When SnCu2S3(010) surface (Imm2) (t_film = 11.4 Å) is calculated with r2SCAN+SOC, the CBM depth below vacuum is 4.69 eV.
When Cd2MgSSe2(010) surface (Cmc21) (t_film = 10.9 Å) is calculated with HSE06 hybrid DFT, the surface energy is 0.38 J/m^2.